{"formula": "ErPd3Zn2(01-11) slab", "sg": "No. 164", "xc": "r2SCAN", "γ_surf [J/m²]": 1.33}
{"formula": "TaW4(0001) slab", "sg": "No. 166", "xc": "r2SCAN", "γ_surf [J/m²]": 3.65}
{"formula": "As3SbSi2Zn2(001) slab", "sg": "No. 5", "xc": "r2SCAN", "γ_surf [J/m²]": 0.67}
{"formula": "LiMgAg3", "sg": "P4/mmm", "case": "(105) surface", "xc": "r2SCAN", "γ_surf [J/m²]": 0.84}
{"formula": "AgHg2BS4", "sg": "Pmn21", "case": "(010) surface", "xc": "r²SCAN+rVV10", "γ_surf [J/m²]": 0.37}
{"formula": "Ba6O18PtTi5(10-10) slab", "sg": "No. 156", "xc": "r2SCAN", "γ_surf [J/m²]": 1.12}
{"formula": "IrNbTa2(211) slab", "sg": "No. 225", "xc": "r2SCAN", "γ_surf [J/m²]": 2.96}
{"formula": "BiGaO3(101) slab", "sg": "No. 54", "xc": "r2SCAN", "γ_surf [J/m²]": 0.69}
{"formula": "B2IrV2(031) slab", "sg": "No. 58", "xc": "PBEsol", "γ_surf [J/m²]": 3.23}
{"formula": "AgRhS2(11-20) slab", "sg": "No. 160", "xc": "r2SCAN", "γ_surf [J/m²]": 0.85}
{"formula": "YGa31O48", "sg": "P1", "case": "(111) surface", "xc": "r2SCAN", "γ_surf [J/m²]": 1.45}
{"formula": "Ag8Al4Tb(111) slab", "sg": "No. 139", "xc": "r2SCAN", "γ_surf [J/m²]": 1.17}
{"formula": "CuSi(110) slab", "sg": "No. 71", "xc": "PBEsol", "γ_surf [J/m²]": 1.04}
{"formula": "Sb8Te3(01-15) slab", "sg": "No. 166", "xc": "r²SCAN+D4", "γ_surf [J/m²]": 0.44}
{"formula": "LaSn2(151) slab", "sg": "No. 65", "xc": "r²SCAN+rVV10", "γ_surf [J/m²]": 0.81}
{"formula": "CN2Zr6(110) slab", "sg": "No. 136", "xc": "r2SCAN", "γ_surf [J/m²]": 2.16}